{"compound": "Sc₂ZnAl", "space_group": "P4/mmm, no. 123", "system": "+2% isotropic strain within the (110) plane", "method": "r²SCAN", "min. optical phonon freq. at Γ (imag. as negative) [cm⁻¹]": 146.1}
{"compound": "HgO", "space_group": "P3₂21, no. 154", "system": "+1.5% isotropic strain within the (112̄0) plane", "method": "BLYP+D3(BJ)", "min. optical phonon freq. at Γ (imag. as negative) [cm⁻¹]": 35.59}